First-principles data

PET-OMat-S (machine-learned potential) run on Sc4Te7Se (space group P1) finished: bulk modulus B = 29 GPa
PET-OMAD-S (machine-learned potential) run on L12 Cu3Al finished: bulk modulus B = 137 GPa
DFT-r2SCAN run on hexagonal Mn3Ge, (0001)-plane biaxial strain: +1.6% finished: lowest optical-branch frequency at the BZ center (negative for an imaginary mode) = 105.0 1/cm
LDA+SOC run on YPd5Si (space group P4/mmm) finished: electronic DOS in a window of about ±0.2 eV centered on the Fermi energy = 0.149 states/eV per atom
PET-OMAD-S (machine-learned potential) run on calcium zirconate (space group R3c) finished: bulk modulus B = 146 GPa [lab value: CaZrO3 (Pnma): bulk modulus = 154 GPa]
DFT-HSE06 run on SrLaO4 (space group Cm) finished: volume per atom = 17 A^3/atom
DFT-r2SCAN run on Sr2PtGe (space group Amm2) finished: heat of formation = -0.8 eV per atom
SevenNet-l3i5 (machine-learned potential) run on CaBeZn2O4 (space group I-42m) finished: lowest optical-branch frequency at the BZ center (negative for an imaginary mode) = 148.6 1/cm
DFT-r2SCAN run on Ta5Au (space group Cmmm) (remark: without LO-TO splitting) finished: maximum zone-center phonon frequency (no LO-TO splitting) = 183 1/cm
HISS run on B19 MoRh (space group Pmma) finished: calculated E_gap = 0.0 eV [lab value: MoRh (phase not stated): band gap = 0 eV (a metal, no gap)]
r²SCAN+D3(BJ) run on Nb3VO10 (space group Pm) finished: calculated E_gap = 2.2 eV
PET-MAD-S 1.6 (machine-learned potential) run on rubidium hexafluorotantalate (space group Fm-3m) finished: volume per atom = 26 A^3/atom